crystal & symmetry & case & theory & remark & result \\
\hline
beta-gallium oxide & - & point defect Li$_\text{Ga}$, charge +1, spin 3/2, on the Ga site with 4 O at a mean 1.84 Å, about Cs symmetry, nucleus: O with 2 Ga at 1.89 to 2.01 Å and 1 Li at 1.92 Å, 2.98 Å from the atom with the most spin, mean of 2 alike & HSE06 & the ground state is unsure & PAW-sphere p spin population of the atom 0.663 electrons \\
4H-SiC & P63mc & Ta on C's site, 4H polytype, quasi-cubic (k) C site, charge +2, 1 unpaired electron, Ta relaxed off the site & PBEsol & from a small supercell, whose images affect the defect strongly & closest Ta···C contact distance among C atoms adjacent to Ta or to its site before relaxation 2.28 Å; stretching constant k(Ta–C) for the nearest C among atoms neighboring Ta or its starting site 8.2 eV/Å²; length of each of the 2 shortest Ta–Si contacts, counting neighbors of Ta and of its unrelaxed position 2.34 Å; Ta–Si bond-stretching force constant k (2 closest Si among the neighbours of Ta and of its original site) 16.1 eV/Å²; 3rd shortest Ta–Si distance, counting neighbors of Ta and of its unrelaxed position 2.36 Å; radial force constant for the 3rd shortest Ta–Si contact (counting Si atoms neighbouring Ta or its unrelaxed site) 12.8 eV/Å² \\